DFT results

Li3Ga (Fm-3m) by DFT (r2SCAN) → calculated E_gap 0.00 eV
MgMnTe2 (Cm, no. 8) by DFT (PBEsol) → calculated E_gap 1.25 eV
GeBi2Te4 (R-3m, no. 166) by DFT (PBEsol) → calculated E_gap 0.00 eV; vs measured: band gap = 0.2 eV (0 K)
rhombohedral graphite (C), biaxial ε∥ = +2%, (0001) plane by GFN1-xTB (tight binding) → calculated E_gap 0.00 eV; vs measured: unstrained C (diamond, Fd-3m): band gap = 5.5 eV (298 K)
B1 InN, keeping the ScN lattice by LDA (VWN) → calculated E_gap 0.90 eV; vs measured: unstrained InN (P63mc): band gap = 0.7 eV (300 K, direct)
AlGaN2 (P3m1) by GLLB-SC → calculated E_gap 4.17 eV
ordered K0.5Na0.5MgAs (P4mm, no. 99), biaxial ε∥ = +3%, (100) plane by GW (G0W0 from LDA) → calculated E_gap 1.20 eV
WSeTe, two-dimensional (2D) nanosheet, under an in-plane biaxial strain of +1.2% by HSE06@PBE → calculated E_gap 1.56 eV
ordered MgGe0.5Sn0.25Si0.25N2 (P1, no. 1) by HSE06@PBE → calculated E_gap 3.68 eV
SmSI-type HfNCl by rev-vdW-DF2 → calculated E_gap 2.16 eV; vs measured: band gap = 3.5 eV (β, indirect, approximate)
TiCd (P4/nmm), on the lattice of TiAg by DFT (r2SCAN) → calculated E_gap 0.00 eV
cubic CdF2, 8 GPa by HSE06@PBE → calculated E_gap 5.30 eV; vs measured: CdF2 (cubic fluorite, Fm-3m) at ambient pressure: band gap = 8.0 eV